hybrid DFT (HSE06) gives interstitial Cu in cubic aluminium antimonide (remark: a lower state may be missing; a further charge may be stable; this method missed its lab check) a highest stable charge of 1 e.
optB88-vdW//rev-vdW-DF2 gives the elementary step HCO* + * → CO* + H* on θ-CuAl2(001) with Al termination (remark: the same calculation in rev-vdW-DF2 missed its lab check) an activation barrier from the adsorbed reactant of 1.64 eV.